Simulation summary

[DFT-r2SCAN] Be3Sn2P4Se (space group P1, no. 1): bulk elastic modulus = 77 GPa
[DFT-r2SCAN] PON (space group I41/a): bulk elastic modulus = 17 GPa; vs experiment: PON (cristobalite-type, I-42d): bulk modulus 59.8 GPa (single crystal, 298 K, fourth-order Birch-Murnaghan fit to 55 GPa, single-crystal X-ray diffraction)
[DFT-r2SCAN] Ba2Zn5O7 (space group Pmn21): bulk elastic modulus = 95 GPa
[r2SCAN+rVV10] GaAlAs2 (space group P3m1): bulk elastic modulus = 76 GPa